Calculated properties

B3LYP-D4/C-PCM run on third transition state in the aqueous oxidation of the Si-H bond of SiF3-H by H2O2 with F⁻, 3 further explicit waters, etchant at 1 mol/L, its parts already together, multistep oxidation; at this point: Si-O breaks finished: Si–H distance to the leaving group = 1.476 Å, magnitude of the imaginary vibrational frequency = 74 cm-1
ωB97X-D3(BJ) run on the product complex of the gas-phase ligand exchange SiH2(CH3)(N(CH3)2) + Al(CH3)3 → SiH(CH3)2(N(CH3)2) + AlH(CH3)2, singlet finished: Si-H internuclear distance for the bond broken in going from reactants to products = 3.09 Å, MBO of the Si–H bond that breaks in the reaction = 0.02, Al-C internuclear distance for the bond broken in going from reactants to products = 3.54 Å, MBO of the Al–C bond that breaks in the reaction = 0.00, Si-C internuclear distance for the bond formed in going from reactants to products = 1.86 Å, Si-C Mayer bond order (bond formed by the reaction) = 1.16